r2SCAN ΔSCF predicts that the Li-vacancy pair (Li_Zn–V_O) in monoclinic ZnGaInO4 (P2/m) (Ga and Zn ordered in rows, charge +1, on the O site with 1 Zn at 1.98 Å and 3 In at 2.15 to 2.17 Å, atom: Li with 4 O at 1.91 to 1.97 Å, part of the defect) (remark: such values missed their lab check, which had only other elements) has a Li 1s core-level shift with respect to Li_Zn in the -1 charge state of 0.60 eV, an initial-state contribution to the Li 1s core-level shift relative to substitutional Li on the Zn site in charge state -1 of 0.68 eV and a Li 1s XPS shift due to final-state effects (referenced to lithium substituting for zinc in the -1 charge state) of -0.08 eV.